DFT (r2SCAN) gives SrZnO2 (space group Cmcm) a CBM effective mass of 0.33 m₀.

DFT (r2SCAN) gives Na2CuPS4 (space group I-42m) a CBM effective mass of 0.58 m₀.

BLYP gives NaIrTe₂ (space group R3m) a CBM effective mass of 0.23 m₀.

DFT (r2SCAN) gives platinum diphosphide (space group C2/c) (remark: doubtful: the gap is so narrow that the bands may be inverted) a CBM effective mass of 0.10 m₀.

EV93 gives Al₇P₄As₃ (space group R3m) a CBM effective mass of 0.36 m₀.

DFT (r2SCAN) gives KGa₂F₇ (space group Cmmm) a CBM effective mass of 0.48 m₀.

mBEEF predicts that Ba₃HfSn₂O₉ (space group P-3m1) has a CBM effective mass of 0.31 m₀.

hybrid DFT (HSE06) predicts that AgCuIn₂Se₄ (space group I-42m) has a CBM effective mass of 0.07 m₀.